At the PBEsol level, CaPb3Ag4Bi4 (Cm) shows a density of states within about 0.4 eV of the Fermi level of 0.284 states/eV per atom and an energy of mixing from CaAgBi and PbAgBi in the P63mc structure of 13.16 meV/atom.
At the PBEsol level, Ga<sub>Hg</sub> in AgCuHgSiSe<sub>4</sub> (No. 82) (1 out of 4) shows a calculated gap between filled and empty levels of 0.000 eV.
According to r²SCAN+SOC, MgLa<sub>2</sub>(110) (No. 123) (7.9 Å slab) (remark: doubtful: it includes the strain energy of another functional's geometry) has a surface energy of 0.76 J/m².
According to r²SCAN+rVV10, a sheet of Sc2BiSbTe6 (Pm) (1 layer) (remark: doubtful) has an electron affinity of 3.50 eV.
At the WC level, KMnVF<sub>6</sub>(11-20) (No. 149) (5.5 Å slab) (remark: doubtful: it includes the strain energy of another functional's geometry) shows a surface energy of 0.46 J/m².
According to PBEsol, Zr<sub>6</sub>TiV<sub>3</sub>Ag<sub>2</sub> (No. 107) (remark: doubtful) has a density of 7.172 g/cm³, a mean distance to the nearest neighbour of 2.861 Å, a lattice constant a of 4.572 Å, a lattice constant c of 21.35 Å, a mean distance from Ti to its 12 nearest neighbours of 3.000 Å and a mean distance from V to its 12 nearest neighbours of 2.972 Å.
According to PBEsol, Cd2Rb3KCl4Br4 (Amm2, No. 38) has an energy of mixing from Rb2CdCl2Br2 and K2CdCl2Br2 in the I4/mmm structure of 0.600 meV/atom.
At the SevenNet-l3i5 (machine-learned potential) level, CdHg<sub>4</sub>SSe<sub>4</sub> (No. 44) (remark: without LO-TO splitting) shows a top optical phonon of 217 cm⁻¹.
According to r2SCAN, CaCu<sub>2</sub>Al<sub>2</sub>(100) (No. 139) (4.1 Å slab) has a surface energy of 1.16 J/m².
At the r²SCAN+rVV10 level, Pb<sub>3</sub>O<sub>4</sub> (No. 14) shows a mean electron mass of 0.97 electron masses.
According to PBEsol, Co<sub>2</sub>Ag<sub>2</sub>Cu(11-20) (No. 160) (5.3 Å slab) has a net moment of 0.71 μB per atom.
According to TM, YAuAgIn (F-43m) has a calculated band gap of 0.00 eV.